PET-OMat-S (machine-learned potential) predicts that ordered In$_{0.5}$Al$_{0.5}$N [Cm] (Cm-ordered, unlike-pair fraction 58%) has an energy relative to the P3m1 ordering of -40.77 meV atom⁻¹. RPBE gives HfWVC$_3$ [P$\bar{3}$m1] (P$\bar{3}$m1-ordered, unlike-pair fraction 0%) (remark: doubtful: it includes the strain energy of another functional's geometry) an energy relative to the P3m1 ordering of 18.82 meV atom⁻¹. PET-OMat-S (machine-learned potential) predicts that WTeMoO$_9$ [P$\bar{3}$m1] (P$\bar{3}$m1-ordered, unlike-pair fraction 0%) has an energy relative to the P3m1 ordering of -1.469 meV atom⁻¹. Stillinger-Weber (force field) predicts that ordered ZnSe$_{0.5}$Te$_{0.5}$ [Pmn2$_1$] (Pm-ordered, unlike-pair fraction 50%) has an energy relative to the P3m1 ordering of -5.727 meV atom⁻¹.